Computed values

## Ir thermal ALD on Ir(111) with Ir(CH₂CHCH₂)₃ as the precursor and CH₃CH(CH₃)OH as the co-reactant, doses: 10 Pa for 2 s then 100 Pa for 10 s, with 5 s purges
a mean-field microkinetic model on r2SCAN+rVV10//rev-vdW-DF2 (worse than guessing on published processes) results
remark: this model missed its lab check; the precursor already loosens a ligand as it lands; the model has no sink for the precursor's carbon, so any that stays limits growth; no growth of Ir, with solid C favoured; that may be false, as this functional puts deposition too far uphill
net Ir growth per cycle (200 °C): 0.014 atoms/nm²